First-principles data

r²SCAN+D4 predicts that tetragonal ordered CuBr₀.₅Cl₀.₅ (P4̄m2) has an average volume per atom of 20.6 Å^3/atom.

a calculation of effective masses (r²SCAN on HSE06's structure, without spin-orbit coupling) gives orthorhombic AgLi₃S₂ (Ibam) an average hole effective mass (r2SCAN) of 0.63 m_0, an electron density-of-states effective mass of 0.72 m_0, a lightest principal electron mass of 0.42 m_0, an electron effective mass in the heaviest direction of 0.48 m_0, an energy separation to the next conduction band at the CBM of 0.39 eV and a DOS effective mass md* for holes of 0.67 m_0.

a constant relaxation time in r²SCAN gives cubic TlTbLi₂ (Fm3̄m) (temperature: 300, doping: 20) a S (n-type, 10²⁰ cm⁻³, 300 K, constant τ) of -19 μV K⁻¹ and a constant-relaxation-time thermoelectric power for 10²⁰ holes/cm³ at 300 K of -17 μV K⁻¹.

r²SCAN predicts that B2 CoAl (Pm-3m) has a formation enthalpy of -0.54 eV per atom. Experimentally, it has a formation enthalpy of -26.4 kcal/mol, or -0.572 eV/atom (298 K).

r²SCAN+rVV10 gives beta-tellurium trioxide an energy separation to the next band at the valence band maximum of 0.13 eV, a minimum energy separation to the next conduction band for states near the CBM of 4.98 eV, a closest approach in energy of the top valence band to the next lower band around the VBM of 0.00 eV, a magnitude of the exchange splitting of the conduction band edge of 0.00 eV and a splitting between the spin-up and spin-down valence band maxima of 0.00 eV.

r²SCAN+rVV10 predicts that tetragonal KHBr₂ (I4/mcm) has a pressure coefficient of the mean refractive index of 34.59 10⁻³ per GPa, a largest stress-optical coefficient of 19.6 per TPa, a largest longitudinal-mode acousto-optic figure of merit of 25.01 10⁻¹⁵ s³/kg and a maximum Brillouin figure of merit n⁷p²/(ρv) of 393.9 10⁻⁹ m² s/kg.

HSE06 predicts that tetragonal HfRa₂O₄ (I4/mmm) has a calculated smallest valence-to-conduction band separation at the same k-point of 4.98 eV, a ρ of 9.38 g/cc and a decomposition energy ΔEd (compound minus competing phases) of -15 meV per atom.

rev-vdW-DF2 predicts that rhombohedral MgBiI₂ (R3̄m) (non-spin-polarized) has a calculated energy gap of 0.52 eV.

r²SCAN+rVV10 predicts that orthorhombic Hg₃K₂Se₄ (Pbcn) has an average volume per atom of 29.0 Å^3/atom.

PBEsol predicts that Ti2B2C (P63/mmc) has a formation enthalpy of -1.03 eV per atom.

r²SCAN+rVV10 predicts that orthorhombic PbBaLi₂ (Pmmn) has an average volume per atom of 28.7 Å^3/atom.

vdW-DF3-opt2 predicts that orthorhombic PbGe₂S₃ (Ama2) has a formation enthalpy of -0.39 eV per atom.

r²SCAN+rVV10 predicts that rhombohedral Hf₂PbRaS₆ (R3) has a formation enthalpy of -1.71 eV per atom.

G0W0@r²SCAN gives monoclinic Rh₂CaO₄ (P2/m) a smallest direct energy gap from single-shot GW with r²SCAN orbitals and eigenvalues of 2.76 eV and a minimum direct gap minus fundamental gap from G0W0 on top of r2SCAN of 0.13 eV.

optB86b-vdW predicts that tetragonal thorium nitride iodide (ThNI) (P4/nmm) has a ρ of 7.98 g/cc and a decomposition energy ΔEd (compound minus competing phases) of -338 meV per atom.

r²SCAN gives tetragonal Cu₂Tl₃Se₃ (P4mm) an average volume per atom of 24.6 Å^3/atom.